Calculated properties

crystal & space group & functional & result \\
\hline
palladium(II) hexafluoroantimonate (PdSb$_2$F$_{12}$) & P$\bar{1}$, triclinic & r2SCAN+rVV10 & electron density of states mass 12 m_e; effective density of conduction states at 300 K 1e+21 per cm³; distance to the next conduction band 2.42 eV; hole mass 21 m_e; hole density of states mass 21 m_e; effective density of valence states at 300 K 2.3e+21 per cm³ \\
TiTaB4 & I-4m2 & DFT (r2SCAN) & mean Bader basin volume (Ti) 8.2 Å³; mean Bader basin volume (Ta) 11.1 Å³; mean Bader basin volume (B) 8.4 Å³ \\